Calculated properties

Q: What does r²SCAN+rVV10 give for Bi2Nb3Se6 (P6_3/mcm)?
A: The Bi 6s PDOS at E_F (states/eV/Bi atom) is 0.006, the Bi 6p PDOS at E_F (states/eV/Bi atom) is 0.087, the Nb 4d PDOS at E_F (states/eV/Nb atom) is 1.03 and the Se 4p PDOS at E_F (states/eV/Se atom) is 0.13.

Q: What does r²SCAN give for WMoGe4 (P4/mmm)?
A: The W 5d PDOS at E_F (states/eV/W atom) is 0.30, the Mo 4d PDOS at E_F (states/eV/Mo atom) is 0.40, the Ge 4s PDOS at E_F (states/eV/Ge atom) is 0.019 and the Ge 4p PDOS at E_F (states/eV/Ge atom) is 0.052.

Task: estimate the r²SCAN result for Li3Pu3SnS8 (R-3m).
Answer: Pu 6d PDOS at E_F (states/eV/Pu atom) 0.028, Pu 5f PDOS at E_F (states/eV/Pu atom) 0.99, Sn 5s PDOS at E_F (states/eV/Sn atom) 0.053, Sn 5p PDOS at E_F (states/eV/Sn atom) 0.002 and S 3p PDOS at E_F (states/eV/S atom) 0.015

Q: What does r²SCAN give for HoPtGa (Pnma)?
A: The Ho 5d PDOS at E_F (states/eV/Ho atom) is 0.52, the Pt 5d PDOS at E_F (states/eV/Pt atom) is 0.20, the Ga 4s PDOS at E_F (states/eV/Ga atom) is 0.042 and the Ga 4p PDOS at E_F (states/eV/Ga atom) is 0.51.

Task: estimate the r²SCAN result for Mg2ScNb3N6 (C2/m).
Answer: Sc 3d PDOS at E_F (states/eV/Sc atom) 0.25, Nb 4d PDOS at E_F (states/eV/Nb atom) 0.96 and N 2p PDOS at E_F (states/eV/N atom) 0.17

Q: What does r²SCAN give for Ca3Au2Zn4 (C2/m)?
A: The Ca 3d PDOS at E_F (states/eV/Ca atom) is 0.60, the Au 5d PDOS at E_F (states/eV/Au atom) is 0.045 and the Zn 3d PDOS at E_F (states/eV/Zn atom) is 0.005.

Q: What does r²SCAN give for Sc2IrGe2 (C2/m)?
A: The Sc 3d PDOS at E_F (states/eV/Sc atom) is 0.56, the Ir 5d PDOS at E_F (states/eV/Ir atom) is 0.33, the Ge 4s PDOS at E_F (states/eV/Ge atom) is 0.012 and the Ge 4p PDOS at E_F (states/eV/Ge atom) is 0.20.

Q: What does r²SCAN give for Y6Pt2Sn (Immm)?
A: The Y 4d PDOS at E_F (states/eV/Y atom) is 0.78, the Pt 5d PDOS at E_F (states/eV/Pt atom) is 0.11, the Sn 5s PDOS at E_F (states/eV/Sn atom) is 0.028 and the Sn 5p PDOS at E_F (states/eV/Sn atom) is 0.16.

Task: estimate the r²SCAN result for Sc3HfNi8 (R3m).
Answer: Sc 3d PDOS at E_F (states/eV/Sc atom) 0.63, Hf 5d PDOS at E_F (states/eV/Hf atom) 0.74 and Ni 3d PDOS at E_F (states/eV/Ni atom) 0.56

Q: What does r²SCAN give for Ta2RhAu (P4/mmm)?
A: The Ta 5d PDOS at E_F (states/eV/Ta atom) is 1.08, the Rh 4d PDOS at E_F (states/eV/Rh atom) is 0.47 and the Au 5d PDOS at E_F (states/eV/Au atom) is 0.16.

Q: What does r²SCAN give for Sr2MgIr3Sb4 (P-4m2)?
A: The Sr 4d PDOS at E_F (states/eV/Sr atom) is 0.32, the Ir 5d PDOS at E_F (states/eV/Ir atom) is 0.64, the Sb 5s PDOS at E_F (states/eV/Sb atom) is 0.042 and the Sb 5p PDOS at E_F (states/eV/Sb atom) is 0.36.

Q: What does r²SCAN give for Mg8Ga2Ge (C2/m)?
A: The Ga 4s PDOS at E_F (states/eV/Ga atom) is 0.052, the Ga 4p PDOS at E_F (states/eV/Ga atom) is 0.34, the Ge 4s PDOS at E_F (states/eV/Ge atom) is 0.038 and the Ge 4p PDOS at E_F (states/eV/Ge atom) is 0.20.

Q: What does r²SCAN give for BaPd2In2 (C2/m)?
A: The Ba 5d PDOS at E_F (states/eV/Ba atom) is 0.45, the Pd 4d PDOS at E_F (states/eV/Pd atom) is 0.22, the In 5s PDOS at E_F (states/eV/In atom) is 0.074 and the In 5p PDOS at E_F (states/eV/In atom) is 0.60.

Task: estimate the r²SCAN result for ZrTaCo (Fddd).
Answer: Zr 4d PDOS at E_F (states/eV/Zr atom) 0.77, Ta 5d PDOS at E_F (states/eV/Ta atom) 0.67 and Co 3d PDOS at E_F (states/eV/Co atom) 0.56

Task: estimate the r²SCAN result for Y2ScMg (P4/mmm).
Answer: Y 4d PDOS at E_F (states/eV/Y atom) 0.93 and Sc 3d PDOS at E_F (states/eV/Sc atom) 0.89

Q: What does r²SCAN give for PdPt9Al2 (P4/mmm)?
A: The Pd 4d PDOS at E_F (states/eV/Pd atom) is 0.75, the Pt 5d PDOS at E_F (states/eV/Pt atom) is 0.93 and the Al 3p PDOS at E_F (states/eV/Al atom) is 0.11.

Q: What does r²SCAN give for MgCu4Sb2 (P4_2/mnm)?
A: The Cu 3d PDOS at E_F (states/eV/Cu atom) is 0.081, the Sb 5s PDOS at E_F (states/eV/Sb atom) is 0.039 and the Sb 5p PDOS at E_F (states/eV/Sb atom) is 0.32.

Q: What does r²SCAN give for RuIr6Zn (P4/mmm)?
A: The Ru 4d PDOS at E_F (states/eV/Ru atom) is 0.79, the Ir 5d PDOS at E_F (states/eV/Ir atom) is 0.74 and the Zn 3d PDOS at E_F (states/eV/Zn atom) is 0.029.

Task: estimate the r²SCAN result for Mn2FeCo (F-43m).
Answer: Mn 3d PDOS at E_F (states/eV/Mn atom) 0.72, Fe 3d PDOS at E_F (states/eV/Fe atom) 1.12 and Co 3d PDOS at E_F (states/eV/Co atom) 0.27

Q: What does r²SCAN give for ZrGaSi (Cmcm)?
A: The Zr 4d PDOS at E_F (states/eV/Zr atom) is 0.77, the Ga 4s PDOS at E_F (states/eV/Ga atom) is 0.022, the Ga 4p PDOS at E_F (states/eV/Ga atom) is 0.27 and the Si 3p PDOS at E_F (states/eV/Si atom) is 0.083.

Task: estimate the r²SCAN result for LaPt2Au3 (Imm2).
Answer: La 5d PDOS at E_F (states/eV/La atom) 0.11, La 4f PDOS at E_F (states/eV/La atom) 0.032, Pt 5d PDOS at E_F (states/eV/Pt atom) 0.18 and Au 5d PDOS at E_F (states/eV/Au atom) 0.044

Task: estimate the r²SCAN result for CaMg2PtAl3Ge2 (Amm2).
Answer: Ca 3d PDOS at E_F (states/eV/Ca atom) 0.22, Pt 5d PDOS at E_F (states/eV/Pt atom) 0.059, Al 3p PDOS at E_F (states/eV/Al atom) 0.24, Ge 4s PDOS at E_F (states/eV/Ge atom) 0.012 and Ge 4p PDOS at E_F (states/eV/Ge atom) 0.41

Task: estimate the r²SCAN result for HfZr3Au2 (P4mm).
Answer: Hf 5d PDOS at E_F (states/eV/Hf atom) 0.29, Zr 4d PDOS at E_F (states/eV/Zr atom) 0.36 and Au 5d PDOS at E_F (states/eV/Au atom) 0.046

Task: estimate the r²SCAN result for Sc2Ru2Si2C (C2/m).
Answer: Sc 3d PDOS at E_F (states/eV/Sc atom) 0.71, Ru 4d PDOS at E_F (states/eV/Ru atom) 0.57, Si 3p PDOS at E_F (states/eV/Si atom) 0.27 and C 2p PDOS at E_F (states/eV/C atom) 0.15